First-principles data

When Co_Mg in rock-salt magnesium monoxide (charge state +1) is calculated with DFT-PBEsol, the Co–O interatomic distance (6 closest O neighbours) is 1.99 Å and the Co–O bond-stretching stiffness for each of the 6 O atoms closest to Co is 4.2 eV/Å².